Simulation summary

compound & space group & functional & density [g/cm³] & energy above competing phases [meV/atom] & cohesive energy [eV/atom] \\
\hline
CsOH·4H$_2$O & P1, no. 1 & r2SCAN+rVV10 & 2.60 & 14 & 3.58 \\